DFT results

| formula | symmetry | system | functional | result |
|---|---|---|---|---|
| (11-20)-oriented CoAg3Cu2 surface | P3m1, #156 | 5.4 Å film | r²SCAN | nearest-neighbor distance averaged over all atoms 2.508 Å; slab thickness between the outermost nuclei 4.324 Å; smallest interatomic separation 2.240 Å |
| Ti6RhCu | I4/mmm | (100) surface, 10.6 Å film | r²SCAN | nearest-neighbor distance averaged over all atoms 2.627 Å; slab thickness between the outermost nuclei 8.610 Å; smallest interatomic separation 2.511 Å |
| (110)-oriented In2AlAs3 surface | C2221, #20 | 16.9 Å film | PBEsol | nearest-neighbor distance averaged over all atoms 2.550 Å; slab thickness between the outermost nuclei 15.53 Å; smallest interatomic separation 2.455 Å |
| (100)-oriented CaRuGa2 surface | Pnma, #62 | 7.3 Å film | r²SCAN | nearest-neighbor distance averaged over all atoms 2.560 Å; slab thickness between the outermost nuclei 5.815 Å; smallest interatomic separation 2.415 Å |
| (100)-oriented Ta4MoC4 surface | I4/m, #87 | 6.9 Å film | r²SCAN | nearest-neighbor distance averaged over all atoms 2.089 Å; slab thickness between the outermost nuclei 6.307 Å; smallest interatomic separation 1.985 Å |
| Ta3W | - | film with its surfaces parallel to the (110) planes, about 9 Å thick, with V for the outermost W | PBEsol | nearest-neighbor distance averaged over all atoms 2.678 Å; out-of-plane distance between the outermost atoms 6.770 Å; nearest-neighbor distance between a substituted site and the rest of the film 2.618 Å |
| SnPtS2Se2 | Cm, #8 | nanosheet, 1 layer | HSE06+D3 | nearest-neighbor distance averaged over all atoms 2.456 Å; out-of-plane distance between the outermost atoms 2.886 Å; lattice parameter along the a axis 3.663 Å; lattice parameter b 6.317 Å |
| (001)-oriented SrPdIn surface | Pnma, #62 | 12.7 Å film | r²SCAN | nearest-neighbor distance averaged over all atoms 2.900 Å; slab thickness between the outermost nuclei 11.73 Å; smallest interatomic separation 2.698 Å |
| (110)-oriented YScCu2 surface | P4/mmm, #123 | 9.4 Å film | r²SCAN | nearest-neighbor distance averaged over all atoms 2.687 Å; slab thickness between the outermost nuclei 7.422 Å; smallest interatomic separation 2.594 Å |
| (110)-oriented Ta5W3 surface | P4/mmm, #123 | 4.6 Å film | r²SCAN | nearest-neighbor distance averaged over all atoms 2.620 Å; slab thickness between the outermost nuclei 2.155 Å; smallest interatomic separation 2.613 Å |
| (11-20)-oriented MgLaCuP2 surface | P3m1, #156 | 6.2 Å film | HSE06 | nearest-neighbor distance averaged over all atoms 2.521 Å; slab thickness between the outermost nuclei 4.270 Å; smallest interatomic separation 2.389 Å |
| Sc2SeS | R3m | (11-20) surface, 9.1 Å film | r²SCAN | nearest-neighbor distance averaged over all atoms 2.539 Å; slab thickness between the outermost nuclei 7.744 Å; smallest interatomic separation 2.435 Å |